Crystal, Space group, Theory, Remark, ΔEf [eV per atom]
spinel cadmium indate, -, SevenNet-0+D3(BJ) (machine-learned potential), -, -1.55
ordered Ga0.5Al0.5Bi, #26, DFT (PBEsol), -, 0.10
Cs4PtNiH4, P4/mmm, DFT (PBE), doubtful: it includes the strain energy of another functional's geometry, -0.12
NaPSe2, #12, rSCAN, doubtful: it includes the strain energy of another functional's geometry, -0.57
ZrSnS4, #10, PBE+D3(BJ), -, -1.05
GeNi3Si4, #146, r2SCAN meta-GGA, doubtful: it includes the strain energy of another functional's geometry, 0.07
AuInSi, I4mm, PW91, -, 0.20
Ge2BiInS5, #156, rev-vdW-DF2, -, -0.46
FeCoB2, #31, DFT (PBEsol), -, -0.45
PbPTe3, #14, DFT (PBEsol), -, -0.08
PbHgSe2, #156, RPBE, -, -0.41
YGa5N6, #10, DFT (PBEsol), -, -0.40